DFT results

gas-phase reaction NbF4(NiPr2) → NbF4 + NiPr2; a collision-limit estimate on r2SCAN-D4//PBE0-D3(BJ) (remark: not checked against measurements); log10 of an upper bound on the high-pressure rate constant in s⁻¹ at 200 °C: -12.9; log10 of an upper bound on the high-pressure rate constant in s⁻¹ at 300 °C: -7.1; log10 of an upper bound on the high-pressure rate constant in s⁻¹ at 400 °C: -3.1
gas-phase reaction TiCl3(NEt2) → TiCl2(NEt2) + Cl; a collision-limit estimate on PBE0-D3(BJ) (remark: not checked against measurements); log10 of an upper bound on the high-pressure rate constant in s⁻¹ at 200 °C: -27.0; log10 of an upper bound on the high-pressure rate constant in s⁻¹ at 300 °C: -19.3; log10 of an upper bound on the high-pressure rate constant in s⁻¹ at 400 °C: -14.0
gas-phase reaction SbH2(vinyl) → SbH2 + vinyl; a collision-limit estimate on ωB97M(2)//PBE0-D3(BJ) (remark: not checked against measurements); log10 of an upper bound on the high-pressure rate constant in s⁻¹ at 200 °C: -12.1; log10 of an upper bound on the high-pressure rate constant in s⁻¹ at 300 °C: -6.8; log10 of an upper bound on the high-pressure rate constant in s⁻¹ at 400 °C: -3.1
gas-phase reaction Cu(hfac)2(NHMe2) → Cu(hfac)2 + HNMe2, hfac: hexafluoroacetylacetonato; a collision-limit estimate on r2SCAN-D4//PBE0-D3(BJ) (remark: not checked against measurements); log10 of an upper bound on the high-pressure rate constant in s⁻¹ at 200 °C: 9.3; log10 of an upper bound on the high-pressure rate constant in s⁻¹ at 300 °C: 10.9; log10 of an upper bound on the high-pressure rate constant in s⁻¹ at 400 °C: 12.0
the gas-phase reaction AlCl2(SH) → AlCl2 + SH; a collision-limit estimate on r2SCAN-D4//PBE0-D3(BJ) (remark: not checked against measurements); log10 of an upper bound on the high-pressure rate constant in s⁻¹ at 200 °C: -24.1; log10 of an upper bound on the high-pressure rate constant in s⁻¹ at 300 °C: -16.8; log10 of an upper bound on the high-pressure rate constant in s⁻¹ at 400 °C: -11.8
gas-phase reaction Hf(CH2SiMe3)Cl3 → HfCl3 + CH2SiMe3; a collision-limit estimate on ωB97M(2)//PBE0-D3(BJ) (remark: not checked against measurements); log10 of an upper bound on the high-pressure rate constant in s⁻¹ at 200 °C: -18.0; log10 of an upper bound on the high-pressure rate constant in s⁻¹ at 300 °C: -11.4; log10 of an upper bound on the high-pressure rate constant in s⁻¹ at 400 °C: -6.8
gas-phase reaction TeMe(NMe2) → TeMe + NMe2; a collision-limit estimate on ωB97M(2)//PBE0-D3(BJ) (remark: not checked against measurements; spin-orbit coupling is treated only roughly); log10 of an upper bound on the high-pressure rate constant in s⁻¹ at 200 °C: -0.9; log10 of an upper bound on the high-pressure rate constant in s⁻¹ at 300 °C: 2.5; log10 of an upper bound on the high-pressure rate constant in s⁻¹ at 400 °C: 4.9
gas-phase reaction CH2Br2 → CHBr2 + H; a collision-limit estimate on r2SCAN-D4//PBE0-D3(BJ) (remark: not checked against measurements); log10 of an upper bound on the high-pressure rate constant in s⁻¹ at 200 °C: -25.1; log10 of an upper bound on the high-pressure rate constant in s⁻¹ at 300 °C: -17.7; log10 of an upper bound on the high-pressure rate constant in s⁻¹ at 400 °C: -12.4
the gas-phase reaction Os(PF3)5 → Os(PF3)4 + PF3; a collision-limit estimate on ωB97M-V//PBE0-D3(BJ) (remark: not checked against measurements); log10 of an upper bound on the high-pressure rate constant in s⁻¹ at 200 °C: -4.8; log10 of an upper bound on the high-pressure rate constant in s⁻¹ at 300 °C: -0.5; log10 of an upper bound on the high-pressure rate constant in s⁻¹ at 400 °C: 2.4
the gas-phase reaction GeCl2(NH3) → GeCl2 + NH3; a collision-limit estimate on ωB97M-V//PBE0-D3(BJ) (remark: not checked against measurements); log10 of an upper bound on the high-pressure rate constant in s⁻¹ at 200 °C: 7.8; log10 of an upper bound on the high-pressure rate constant in s⁻¹ at 300 °C: 9.3; log10 of an upper bound on the high-pressure rate constant in s⁻¹ at 400 °C: 10.4
gas-phase reaction BiH2(NMe2) → BiH2 + NMe2; a collision-limit estimate on r2SCAN-D4//PBE0-D3(BJ) (remark: not checked against measurements); log10 of an upper bound on the high-pressure rate constant in s⁻¹ at 200 °C: 2.6; log10 of an upper bound on the high-pressure rate constant in s⁻¹ at 300 °C: 5.3; log10 of an upper bound on the high-pressure rate constant in s⁻¹ at 400 °C: 7.1
gas-phase reaction BiMe2(CF3) → BiMe2 + CF3; a collision-limit estimate on ωB97M(2)//PBE0-D3(BJ) (remark: not checked against measurements); log10 of an upper bound on the high-pressure rate constant in s⁻¹ at 200 °C: -6.3; log10 of an upper bound on the high-pressure rate constant in s⁻¹ at 300 °C: -2.0; log10 of an upper bound on the high-pressure rate constant in s⁻¹ at 400 °C: 1.0
gas-phase reaction Se(iBu)2 → Se(iBu) + iBu; a collision-limit estimate on ωB97M(2)//PBE0-D3(BJ) (remark: not checked against measurements); log10 of an upper bound on the high-pressure rate constant in s⁻¹ at 200 °C: -10.1; log10 of an upper bound on the high-pressure rate constant in s⁻¹ at 300 °C: -4.7; log10 of an upper bound on the high-pressure rate constant in s⁻¹ at 400 °C: -0.9
gas-phase reaction SiEt → Si + Et; a collision-limit estimate on ωB97M-V//PBE0-D3(BJ) (remark: not checked against measurements); log10 of an upper bound on the high-pressure rate constant in s⁻¹ at 200 °C: -13.8; log10 of an upper bound on the high-pressure rate constant in s⁻¹ at 300 °C: -8.5; log10 of an upper bound on the high-pressure rate constant in s⁻¹ at 400 °C: -4.7
gas-phase reaction Mg(acac)2(OH2) → Mg(acac)2 + H2O, acac: acetylacetonato; a collision-limit estimate on PBE0-D3(BJ) (remark: not checked against measurements); log10 of an upper bound on the high-pressure rate constant in s⁻¹ at 200 °C: 12.0; log10 of an upper bound on the high-pressure rate constant in s⁻¹ at 300 °C: 12.7
gas-phase reaction GaMe2(CF3) → GaMe(CF3) + Me; a collision-limit estimate on r2SCAN-D4//PBE0-D3(BJ) (remark: not checked against measurements); log10 of an upper bound on the high-pressure rate constant in s⁻¹ at 200 °C: -15.2; log10 of an upper bound on the high-pressure rate constant in s⁻¹ at 300 °C: -9.5; log10 of an upper bound on the high-pressure rate constant in s⁻¹ at 400 °C: -5.5